Simulation summary

| Compound | Case | Method | Remark | ΔBE(Si 2p) vs. the mean in the Si interior [eV] | Initial-state shift ΔE$_{B}$ of the Si 2p level relative to its mean in the interior of the silicon [eV] | Screening contribution to the Si 2p binding energy shift relative to the average in the interior of the Si layer [eV] |
|---|---|---|---|---|---|---|
| SiO$_{2}$/Si(110) system with nitrogen incorporation | Si atom (bonded to 2 O at 1.60 to 1.61 Å and 2 N at 1.69 to 1.73 Å; 0.8 Å into the amorphous SiO2 from the interface) in a stack | PBEsol ΔSCF on HSE06 geometries | atoms' shifts narrowly missed their lab check; one small model of the interface; the frozen core made Si's shifts 12% too large in test molecules; includes this model's interface dipole | 2.23 | 0.71 | 1.52 |